At the optB88-vdW//rev-vdW-DF2 level, the reaction Ir(Me-amd)(CO)2* → Ir(CO)2* + Me-amd* on Ir(111) precovered with 11.2 Al per nm² (1.61 nm² cell, Me-amd: N,N'-dimethylacetamidinate) (remark: the same calculation in rev-vdW-DF2 missed its lab check on clean surfaces' barriers; the surface itself rearranges; an adsorbed state may be short-lived; the search may have missed a lower arrangement of the layer) shows an ETS − EIS, with the adsorbed reactant as initial state of 0.11 eV.
At the rev-vdW-DF2 level, the reaction Ti(N(CH3)2)3(Cp)* → Ti(cyclo[CCHCHCHCH])(N(CH3)2)3* + H* on N/Ti-terminated TiN(100) (remark: this method puts whole depositions too far uphill) shows a ΔE of reaction with adsorbates at infinite separation of -0.57 eV.
According to ωB97X-D3(BJ), the insertion SiF4(g) + SiF2(g) → SiF3SiF3(g) has a Si–F interatomic distance for the bond that reacts in the first reactant of 1.57 Å, a MBO(Si–F) for the reacting bond in the first reactant of 1.20 and a Si Hirshfeld charge (first reactant) of 0.69 e.
At the r2SCAN+rVV10 level, a surface Ga atom (bonded to 3 O, and to N of the adsorbate; level with the adsorbate-free surface's top heavy atom) beside intact adsorbed SiMe3(NMe2) on pristine β-Ga2O3(010) (coverage 0.73 × 10¹⁴ cm⁻²) (remark: the surface is metastable, as it has a lower form) shows a length of the shortest gallium–oxygen bond of 1.77 Å, a distance from Ga to its farthest bonded O neighbor of 1.87 Å and a Ga–N bond length to the adsorbate of 2.06 Å.
At the DFT-r2SCAN level, dissolved Fe in ZrB2 (P6/mmm) (rich limits set by the pure elements or spontaneous vacancies, ignoring other compounds) (remark: not checked against measurements; may not be converged with the cell's size; this route is in doubt) shows a Q_int (equilibrium, Zr-rich, from the most stable site) of 6.17 eV and a Q_int (equilibrium, B-rich, from the most stable site) of 8.08 eV.
According to HSE06 ΔSCF on r2SCAN+rVV10 geometries, a C atom (in CH2O; bonded to 2 H and O, and to Si of the surface) of reacted HCHO (inserted into a surface Si-Si bond) on Si(100)-(2×1), with one OH and one H on each dimer, and every OH on the same side of the row (coverage 0.85 per nm²) (remark: not checked against measurements; the surface is metastable, as it has a lower form; other products may be lower) has a shift in C 1s binding energy from that of C bonded to 2 H and O in HCHO vapor of -4.44 eV.
According to ωB97X-D3(BJ), gaseous Zr(NMe2)3(SMe)⁻ (doublet, anion of: tris(dimethylamido)(methanethiolato)zirconium) has a θ_max(N–Zr–S) of 117 degrees.
At the harmonic transition-state theory on RPBE//rev-vdW-DF2 level, Si3H8* + Br* ⟶ SiH3SiH2SiH2* + HBr* over the Si-terminated tetragonal-phase WSi2(112) slab precovered with 6.4 Br atoms per nm² (lateral cell area: 1.24 nm²) (remark: the surface itself rearranges; the layer rearranges into a lower form than its reference; the layer has a lower arrangement that the search missed; the barrier may be too high, as the path starts above the reactants' lowest state; the layer rearranges into a higher form than its reference, and a lower one may exist) shows a common logarithm of the rate constant of the back reaction in s⁻¹ per site, at 300 °C and unit coverages of 0.1.
At the HSE06-D3(BJ)//r2SCAN+rVV10 level, the ligand transfer F* + Zn(C2H5)2 → C2H5* + ZnF(C2H5), which hands C2H5 to the added Zr atom (originally bonded to 6 F) on β-ZrF4(100) with one added ZrF4 unit (1.54 nm² cell) (remark: not checked against measurements; the product has a lower form) shows an energy of the separated products relative to the separated reactants of 1.55 eV and a reaction energy of the product desorption step of 2.21 eV.
According to r2SCAN on r2SCAN+rVV10 geometries, the reaction B-N + CH3OH → B-OCH3 + H-N of one molecule with one B-N bond in SiBCN glass (H atomic fraction 8%, model stoichiometry Si28B24N54C8H10) (at one 1.45 Å bond chosen for a low-lying TS, where the attacked B has 3 N neighbors and the leaving N has 1 H and 2 B, at 104° and 118° to the bond) (remark: barely checked against measurements; the glass is a bond-switching model; this glass's gap and easiest reactions may be those of defects; probably about 0.2 eV too low, to judge by coupled cluster on molecules; next to no barrier is left with zero-point energy; the attacked bond doesn't fully break) has a barrier height from the molecule's lowest-energy configuration adjacent to the bond of 0.06 eV.
According to DFT-r2SCAN, Pt substituting for Ni in amorphous Ni55W45 (average over sites) (remark: a learned potential made the glass) has a QB(Pt) of -1.05 e, an atomic volume of Pt from Bader analysis of 17.2 Å³, a magnetic moment of Pt of 0 μB and a dNN of Pt of 2.44 Å.
At the HSE06-D3(BJ)//r2SCAN+rVV10 level, the etch step *OH + *OH → *O + H2O(g) (H2O forming from OH and a neighbouring OH; once the site has reacted with 2 HCl) on bare (111) surface of cubic bixbyite Y2O3 (1.94 nm² slab model) (remark: the saddle may be that of another motion) shows a computed energy gap Eg of the thin slab with its surface states at the transition state of 4.36 eV.
According to LAK on r2SCAN geometries, an O atom (bonded to 1 In, 1 Ga and 2 Zn; 3.03 Å from the defect) at an O vacancy (charge +2; the missing O was bonded to 4 In; nearest metals In at 2.3 Å, In at 2.4 Å, In at 2.4 Å, Zn at 2.8 Å and In at 3.3 Å) in a-In–Ga–Zn–O with cation ratio In:Ga:Zn = 1:1:2 (remark: such values missed their lab check; a learned potential made the glass; includes a lasting rearrangement of the glass) has a C_Q(¹⁷O) of -2.99 MHz.
According to r2SCAN-D4//ωB97X-D3(BJ), the oxidative addition IrCl3(g) + SiH2Cl2(g) → Ir(SiH2Cl)Cl4(g) (remark: the same calculation in ωB97M-V missed its lab check on transition metals' reaction enthalpies; a species has a lower, rearranged form; strong spin-orbit coupling is left out; an atom bridges the metal and another atom in the product) has an enthalpy of reaction at 298 K of -46.3 kJ mol⁻¹.
According to DFT-r2SCAN, cleavage on the (01-12) plane of Mg (P63/mmc) (cut between atomic planes 0.63 Å apart) (remark: not checked against measurements) has a relaxed work of separation W_sep in the 1×1 surface cell (both surfaces combined) of 1.585 J/m^2, an ideal work of separation W_sep to create two unrelaxed surfaces of 1.604 J/m^2, a σ_max of the rigid traction–separation curve of 8.51 GPa, an opening displacement at peak traction of 0.8 Å and a rigid W_sep per broken bond of 0.24 eV.
According to CCSD(T) with measured sublimation enthalpies, the overall reaction MoCl5(g) + (5/2) CH3OH(g) = Mo(s) + (5/2) HCHO(g) + 5 HCl(g) has an enthalpy of reaction at 298 K of 1.39 eV.
According to harmonic transition-state theory on r2SCAN+rVV10//rev-vdW-DF2, the dissociation of adsorbed RhCl(CO)2 into adsorbed Rh(CO)2 and Cl on O-precovered Rh(211) (7.5 O atoms per nm²) (lateral cell area: 1.07 nm²) (remark: the same calculation in rev-vdW-DF2 missed its lab check on clean surfaces' barriers; the barrier may be too high, as the path starts above the reactants' lowest state; the layer rearranges into a higher form than its reference, and a lower one may exist; the slab's lower magnetic state isn't used; may be too fast, as any rise to the separated fragments isn't counted) has a log10(reaction probability per collision from the gas) at 300 °C, site blocking by the layer ignored of 0.0.
According to r2SCAN on r2SCAN+rVV10 geometries, a C atom (in C4H10AlO; bonded to H, O and 2 C) of the adsorbed product of the step O-H* + AlMe2(OiPr) → O-AlMe(OiPr)* + CH4 on hydroxylated (001) face of monoclinic-phase ZrO2 bearing 7.5 bridging OH groups per square nanometer (coverage 0.93 × 10¹⁴ cm⁻²) (remark: the product may have lower forms) has a Bader charge on C in the ground state of 0.52 e, a final-state Bader charge of C, including the core-hole charge of -0.56 e and a Bader electron gain ΔN of the adsorbate in response to core ionization (overestimates the transferred charge) of 0.15.
According to r2SCAN on HSE06 geometries, P on In's site next to P on In's site in zinc-blende InP (F-43m) (charge -1, spin 1/2, about C1 symmetry, nucleus: P with 3 In at 2.54 to 2.56 Å and 1 P at 2.70 Å, 2.7 Å from the atom with the most spin) (remark: this charge is never the stable one) has a net spin within the atom's Voronoi cell of 0.195 electrons.
According to r2SCAN+rVV10, SiH2(NHtBu)2 adsorbed on bare In0.5Ga0.5As(110) (coverage 0.51 per nm², intact) (remark: the alloy is an ordered stand-in) has a shortest adsorbate–surface N–In distance of 2.51 Å, a largest change in Si–N bond distance upon adsorption of 0.079 Å, a largest change in C–N bond distance upon adsorption of 0.058 Å and a largest change in Si–H bond distance upon adsorption of 0.018 Å.
According to TASK on r2SCAN geometries, P-4m2 Si3Ge doped with 1.5×10²¹ cm⁻³ Tl (4.17% of the Si sites) (ordered (non-random) alloy, ordered array of neutral dopants, site adjacent to 2 Si and 2 Ge atoms, undoped-host r2SCAN cell, site point group C2v, SOC off) (remark: not checked against measurements; another form is close in energy, and other methods may prefer it; the band is ill-defined at some k-points; the Fermi level is uncertain) has a distance of EF below the VB edge of 0.435 eV and an εc − εF of 0.939 eV.
According to DFT-r2SCAN, an O atom (bonded to 2 In and 2 Zn; 3.71 Å from the defect) at interstitial H (charge -1; as a hydroxyl; nearest metals Zn at 2.5 Å, Zn at 2.6 Å, Zn at 2.7 Å, Zn at 2.7 Å and In at 2.9 Å) in amorphous In-Zn oxide (In:Zn = 1:3) (remark: not checked against measurements; a learned potential made the glass; it may ionize in a larger cell; metals trap two of the electrons, and in HSE06 such forms are almost never as stable as charge +1; includes a lasting rearrangement of the glass; without the cell's charged background, about 0.2 eV higher per unit of positive charge; with the core hole its sign may differ) has an initial-state O 1s core-level binding energy shift relative to the O average in the defect-free film of 0.10 eV and an initial-state O 1s core-level binding energy shift relative to the same atom in the defect-free structure of -0.07 eV.
According to DFT-r2SCAN, the recoil ejection of AlF from the surface of rearranged form of amorphous Al2O3 with OH, then modified (OH replaced by F: 3.6 per nm²) (kick along the outward normal to the group AlF as a whole with ligands that it shared with its neighbours, which has 4 Al-O and 1 F-Al bonds to the surface and whose Al lies 2.39 Å below the highest atom, 1.11 nm² cell at 0 K) (remark: not checked against measurements; a learned potential made the glass) has a ΔE for removal of neutral AlF to infinity (all atoms frozen) of 13.76 eV.
According to r2SCAN+rVV10 on rescaled r2SCAN geometries, one I atom captured by the Ru monovacancy in cubic RuAl (Pm-3m, No. 221) (I coordinated by 7 Ru and 7 Al, one Al displaced from its site onto the Ru sublattice, vacancy formation energy included, I referenced to I2 gas and removed Ru to elemental Ru) (remark: not checked against measurements) has an energy of solution ΔE_sol (ZPE not included) of 3.63 eV and a solution energy including r2SCAN zero-point energy of 3.66 eV.